First-principles data

With r²SCAN, we obtain for ordered Ge0.25Si0.75 (Fmm2) (ε_[100] = +2%, uniaxial) a longest distance from Ge to its first shell of neighbours of 2.432 Å and a mean transverse strain of -0.402 %.